Calculations on a full inhibitor layer of aniline (bound by aniline → aniline*) on a-HfO₂ with 6.7 F/nm² (surface cell area 1.19 nm², 3.3 molecules nm⁻²) with r2SCAN+rVV10 (remark: this method missed its lab check on layers' densities and losses; one patch of a glass that a learned potential made; the slab has a lower form) yield a mean ΔE_rxn per molecule of -1.43 eV and a reaction energy of re-inserting the least stable molecule into the layer of -1.05 eV.